DFT results

| crystal | system | theory | remark | shortest C–Ir bond length between adsorbate and surface [Å] | shortest I–Ir bond length between adsorbate and surface [Å] | r(C–H) within the adsorbate [Å] | C–C bond length in the adsorbate [Å] | r(C–I) within the adsorbate [Å] |
|---|---|---|---|---|---|---|---|---|
| CH$_{3}$CHI_ad on the iridium (111) facet already bearing Cp ligands at a surface density of 1.9 nm⁻² | surface cell area 1.61 nm² | rev-vdW-DF2 | the layer has a lower arrangement that the search missed | 2.04 | 2.73 | 1.10 | 1.51 | 2.31 |